{"formula": "Cu_Si defect 2.5 Å beneath the Ni/Si-terminated (111) surface of NiSi", "case": "indexed with b < a < c", "xc": "rev-vdW-DF2", "remark": "run without spin, though it may be magnetic", "height of Cu above the clean surface's top atoms [Å]": -2.36, "displacement of Cu from the lattice site [Å]": 0.12, "distance from Cu to the nearest Ni [Å]": 2.41, "distance from Cu to the nearest Si [Å]": 2.57, "Bader charge of Cu [e]": 0.04, "largest displacement of a host atom [Å]": 0.33}
{"formula": "substitutional Cu at the Al site 4.1 Å below the Al/Co-terminated CoAl(110) surface", "xc": "rev-vdW-DF2", "height of Cu above the clean surface's top atoms [Å]": -4.13, "displacement of Cu from the lattice site [Å]": 0.01, "distance from Cu to the nearest Co [Å]": 2.46, "distance from Cu to the nearest Al [Å]": 2.81, "Bader charge of Cu [e]": -0.15, "largest displacement of a host atom [Å]": 0.03}
{"formula": "substitutional Cu at the Al site 2.5 Å below the Al/Sc-terminated Al3Sc(111) surface", "xc": "rev-vdW-DF2", "height of Cu above the clean surface's top atoms [Å]": -2.54, "displacement of Cu from the lattice site [Å]": 0.04, "distance from Cu to the nearest Al [Å]": 2.80, "distance from Cu to the nearest Sc [Å]": 2.87, "Bader charge of Cu [e]": -0.89, "largest displacement of a host atom [Å]": 0.10}
{"formula": "Cu in place of one Si atom 6.1 Å below the Si-terminated CoSi2(111) surface", "xc": "rev-vdW-DF2", "height of Cu above the clean surface's top atoms [Å]": -6.12, "displacement of Cu from the lattice site [Å]": 0.02, "distance from Cu to the nearest Co [Å]": 2.35, "distance from Cu to the nearest Si [Å]": 2.66, "Bader charge of Cu [e]": 0.05, "largest displacement of a host atom [Å]": 0.04}
{"formula": "Cu filling a single Rh vacancy 3.3 Å beneath the MnP-type RhSi(011) surface with Si termination", "case": "indexed with b < a < c", "xc": "rev-vdW-DF2", "height of Cu above the clean surface's top atoms [Å]": -3.25, "displacement of Cu from the lattice site [Å]": 0.07, "distance from Cu to the nearest Si [Å]": 2.46, "distance from Cu to the nearest Rh [Å]": 2.77, "Bader charge of Cu [e]": -0.01, "largest displacement of a host atom [Å]": 0.13}
{"formula": "Cu in place of one Rh atom 2.2 Å below the stepped Rh(211) surface", "xc": "rev-vdW-DF2", "height of Cu above the clean surface's top atoms [Å]": -2.29, "displacement of Cu from the lattice site [Å]": 0.06, "distance from Cu to the nearest Rh [Å]": 2.61, "Bader charge of Cu [e]": 0.23, "largest displacement of a host atom [Å]": 0.05}
{"formula": "Cu in place of one Ru atom 2.1 Å below the Ru(0001) surface", "xc": "rev-vdW-DF2", "height of Cu above the clean surface's top atoms [Å]": -2.09, "displacement of Cu from the lattice site [Å]": 0.04, "distance from Cu to the nearest Ru [Å]": 2.61, "Bader charge of Cu [e]": 0.10, "largest displacement of a host atom [Å]": 0.03}
{"formula": "substitutional Cu at the Mo site 2.3 Å below the Mo/Si-terminated (110) surface of tetragonal MoSi2", "xc": "rev-vdW-DF2", "height of Cu above the clean surface's top atoms [Å]": -2.22, "displacement of Cu from the lattice site [Å]": 0.09, "distance from Cu to the nearest Si [Å]": 2.63, "distance from Cu to the nearest Mo [Å]": 3.05, "Bader charge of Cu [e]": -0.01, "largest displacement of a host atom [Å]": 0.15}
{"formula": "substitutional Cu on the Ta site 0.6 Å below the N-terminated ε-TaN(10-11) surface", "xc": "rev-vdW-DF2", "height of Cu above the clean surface's top atoms [Å]": -0.69, "displacement of Cu from the lattice site [Å]": 0.49, "distance from Cu to the nearest N [Å]": 1.94, "Bader charge of Cu [e]": 0.39, "largest displacement of a host atom [Å]": 0.20}
{"formula": "Cu in place of one Ta atom 4.6 Å below the Ta(110) surface", "xc": "rev-vdW-DF2", "height of Cu above the clean surface's top atoms [Å]": -4.59, "displacement of Cu from the lattice site [Å]": 0.01, "distance from Cu to the nearest Ta [Å]": 2.83, "Bader charge of Cu [e]": -0.68, "largest displacement of a host atom [Å]": 0.07}
{"formula": "Cu substituting for one Ta atom at a depth of 0.8 Å in Si-terminated TaSi2(10-12)", "xc": "rev-vdW-DF2", "height of Cu above the clean surface's top atoms [Å]": -1.01, "displacement of Cu from the lattice site [Å]": 0.22, "distance from Cu to the nearest Si [Å]": 2.40, "Bader charge of Cu [e]": -0.08, "largest displacement of a host atom [Å]": 0.85}
{"formula": "Cu substituting for one W atom at a depth of 1.2 Å in Si-terminated tetragonal WSi2(112)", "xc": "rev-vdW-DF2", "height of Cu above the clean surface's top atoms [Å]": -1.39, "displacement of Cu from the lattice site [Å]": 0.18, "distance from Cu to the nearest Si [Å]": 2.46, "Bader charge of Cu [e]": -0.11, "largest displacement of a host atom [Å]": 0.22}
{"formula": "Cu substituting for one Si atom at a depth of 2.1 Å in Sc-terminated ScSi(010)", "case": "axes c < a < b", "xc": "rev-vdW-DF2", "remark": "run without spin, though it may be magnetic", "height of Cu above the clean surface's top atoms [Å]": -1.95, "displacement of Cu from the lattice site [Å]": 0.13, "distance from Cu to the nearest Si [Å]": 2.40, "distance from Cu to the nearest Sc [Å]": 2.77, "Bader charge of Cu [e]": -1.34, "largest displacement of a host atom [Å]": 0.07}
{"formula": "Cu in place of one Ni atom 5.2 Å below the ferromagnetic Ni(100) surface", "xc": "rev-vdW-DF2", "height of Cu above the clean surface's top atoms [Å]": -5.18, "displacement of Cu from the lattice site [Å]": 0.01, "distance from Cu to the nearest Ni [Å]": 2.48, "Bader charge of Cu [e]": 0.04, "change in the slab's magnetic moment [μB]": -0.9, "largest displacement of a host atom [Å]": 0.03}
{"formula": "Cu substituting for one Ni atom at a depth of 0.7 Å in Si-terminated NiSi2(111)", "xc": "rev-vdW-DF2", "height of Cu above the clean surface's top atoms [Å]": -0.55, "displacement of Cu from the lattice site [Å]": 0.17, "distance from Cu to the nearest Si [Å]": 2.38, "Bader charge of Cu [e]": -0.48, "largest displacement of a host atom [Å]": 0.12}
{"formula": "Cu_Ni defect 4.2 Å beneath the Al/Ni-terminated (110) surface of NiAl", "xc": "rev-vdW-DF2", "height of Cu above the clean surface's top atoms [Å]": -4.15, "displacement of Cu from the lattice site [Å]": 0.01, "distance from Cu to the nearest Al [Å]": 2.52, "distance from Cu to the nearest Ni [Å]": 2.85, "Bader charge of Cu [e]": -1.28, "largest displacement of a host atom [Å]": 0.05}